Simulation summary

## TlCsI2 (R3m)
PET-MAD-S 1.6 (machine-learned potential) results
formation energy: -1.37 eV per atom